DFT results

Q: What does r²SCAN give for Tl6SeI5 (P1, #1) (intermediate defect pair) (remark: doubtful: it includes the strain energy of another functional's geometry)?
A: The binding energy E_b of the defect pair (negative for attraction) is -0.745 eV.